[DFT (PBE)] tungsten(IV) telluride (WTe2), isolated sheet, isotropic in-plane strain of +1%: conduction band minimum below the vacuum level = 3.25 eV